Simulation summary

Compound; Symmetry; System; Method; Remark; Formation energy [eV]
Y8Ge5Te; I-4; neutral C interstitial, 28-atom cell, from the pure elements; HSE06; doubtful: it includes the strain energy of another functional's geometry; 0.86